{"formula": "PtAgCu2", "sg": "R-3m", "xc": "vdW-DF-C09", "density of states within about 0.2 eV of the Fermi level [states/eV per atom]": 0.368}
{"formula": "TiPtS2Se2", "sg": "P2/m", "case": "on the lattice of SnPtS2Se2", "xc": "rev-vdW-DF2", "remark": "doubtful", "density of states within about 0.2 eV of the Fermi level [states/eV per atom]": 0.349}
{"formula": "CsCl-type RuAl", "case": "uniaxial strain ∥ [111]: +1%", "xc": "DFT (PBEsol)", "density of states within about 0.2 eV of the Fermi level [states/eV per atom]": 0.814, "mean Fermi velocity [10⁵ m/s]": 5.449}
{"formula": "WReS2Te2", "sg": "P-6m2", "xc": "DFT (PBE)", "density of states within about 0.2 eV of the Fermi level [states/eV per atom]": 0.336}